Simulation summary

Within PW91, Ta3HfNbC5 in Cm, monoclinic (remark: doubtful: it includes the strain energy of another functional's geometry) is found to have an alloy formation enthalpy from the Cm parent compounds Ta3Nb2C5 and Ta3Hf2C5 of 2.143 meV atom⁻¹.